First-principles data

According to r2SCAN with HSE06 band edges, Al_Mg in Cu2MgTiS4 (#121) (remark: further charges may be stable) has a unpaired electrons (charge -1) of 2.
At the r2SCAN + SOC level, FeCo5Ni2 (#139) shows a magnetic anisotropy constant of -0.57 MJ/m³ and a magnetic anisotropy energy of -0.039 meV per magnetic atom.
At the DFT (r2SCAN) level, the Mössbauer hyperfine parameters of 197Au in Mg3Au4Ga (#123) shows a quadrupole splitting (Au) of -0.28 mm/s, a field gradient Vzz (Au) of -2.48 ×10²¹ V/m² and a field gradient's asymmetry (Au) of 0.67.
According to r2SCAN+rVV10, Rb2Hg2SnI4 (#139) has a quadrupole coupling size (Hg) of 156 MHz and a highest NQR line (Hg) of 78.2 MHz.